Simulation summary

When Mg on Hf's site next to a vacancy of O in monoclinic HfO2 in P21/c (charge -1, spin 1/2, on the O site with 3 Hf at a mean 2.08 Å, about C1 symmetry) is calculated with r2SCAN on HSE06 geometries, the N↑ − N↓ summed over all Hf atoms is 0.61 electrons, the N↑ − N↓ summed over all Mg atoms is 0.06 electrons and the N↑ − N↓ summed over all O atoms is 0.32 electrons.